DFT results

Calculations on cadmium on the germanium site (Cd_Ge) in rutile GeO₂ (charge 0, spin 1, approx. D2h) with HSE06 hybrid DFT yield a N↑ − N↓ summed over all Cd atoms of 0.32 electrons, a N↑ − N↓ summed over all Ge atoms of -0.03 electrons and a N↑ − N↓ summed over all O atoms of 1.71 electrons. Calculations on a germanium–cadmium defect pair (Ge_Ga–Cd_Ga) in α-GaN (charge state +1, total spin 1/2, approximate point group C1) with HSE06 hybrid DFT yield a N↑ − N↓ summed over all Cd atoms of 0.04 electrons, a N↑ − N↓ summed over all Ga atoms of -0.03 electrons, a N↑ − N↓ summed over all Ge atoms of 0.00 electrons and a N↑ − N↓ summed over all N atoms of 0.99 electrons. With PBEsol on HSE06 geometries, we obtain for Cd on Si's site in zinc-blende SiGe (F-43m) (an ordered alloy, charge 0, spin 1, about C3v symmetry) (remark: the ground state is unsure; probably depends on the cell's size) a N↑ − N↓ summed over all Cd atoms of 0.14 electrons, a N↑ − N↓ summed over all Ge atoms of 1.14 electrons and a N↑ − N↓ summed over all Si atoms of 0.72 electrons. With DD-PBE0 on HSE06 geometries, we obtain for cadmium on the silicon site (Cd_Si) in α-quartz SiO₂ (P3₂21) (charge state +1, total spin 3/2, approximate point group C1) (remark: a lower, rearranged state exists) a N↑ − N↓ summed over all Cd atoms of 0.00 electrons, a N↑ − N↓ summed over all O atoms of 3.01 electrons and a N↑ − N↓ summed over all Si atoms of -0.01 electrons.